Calculated properties

r2SCAN+rVV10 predicts that O3-sodium cobalt oxide has a shear modulus of 108 GPa and an elastic modulus (E) of 265 GPa.

DFT (r2SCAN) gives CuGaBr4 in No. 112 a K_0 of 13 GPa.